Simulation summary

O vacancy with added S near the amorphous SiO<sub>2</sub>/amorphous InGaZnO<sub>4</sub> interface, at a depth of 1.3 Å in amorphous InGaZnO<sub>4</sub> from interface 1 by DFT-HSE06 (remark: one site in one model; not checked against measurements) => sulfur binding energy (positive when bound, relative to the free atom) for a charge-conserving reaction at q = 0 4.17 eV